* NbAgK2S4 (space group Fddd, orthorhombic): an optimally tuned hybrid (PBE-based) tuned short-range Hartree–Fock exchange fraction 26.8 %, mean-square spread of the Wannier orbital chosen for optimal tuning 2.23 Å²
* ordered CuGa0.5Al0.5Te2 (space group C2, monoclinic): an optimally tuned hybrid (PBE-based, with a spin-orbit correction) min. direct gap minus E_g (optimally tuned hybrid DFT) 0.00 eV
* In4Cs2O7 (space group P-31m, trigonal): hybrid DFT (HSE06) calculated minimum direct band gap 3.12 eV, calculated band gap with SOC 3.02 eV
* MgSbF5 (space group Cmcm): r2SCAN+rVV10 magnetic moment per atom 0.00 μB per atom
* Zn12W11O48S (space group C2, monoclinic): r2SCANh volume per atom 10.9 Å³ per atom
* AgBSe2 (space group Cc, monoclinic): r2SCAN+rVV10 calculated energy band gap 2.01 eV
* Sc3GaO6 (space group Ia-3): DFT (r2SCAN) formation enthalpy -3.37 eV atom⁻¹
* RuPdAl2 (space group P4/mmm): DFT (r2SCAN) magnetic moment per atom 0.00 μB per atom
* WLi2F6 (space group P-31m, trigonal): r2SCAN+U formation enthalpy -2.97 eV atom⁻¹
* tau-Al3Ni20B6: DFT (r2SCAN) crystal density 7.84 g/cm^3, ΔE vs. competing phases -18 meV per atom, cohesive energy (E_coh) 5.26 eV atom⁻¹, total DOS at the Fermi energy 0.44 per eV per atom
* ZnIn2GeN4 (space group I-42m): DFT (r2SCAN) particle elongation (Gibbs–Wulff construction) 1, degree of flatness of the equilibrium particle shape 1, percentage of total facet area from the dominant form in the equilibrium morphology 63 %, mean surface energy of the equilibrium morphology 1.68 J/m², 5 nm particle formation energy 0.013 eV atom⁻¹, degree of sphericity of the equilibrium crystal habit 0.91
* RuNb4Ta4(11-2) slab (space group C2/m, monoclinic): DFT (r2SCAN) workfunction 3.98 eV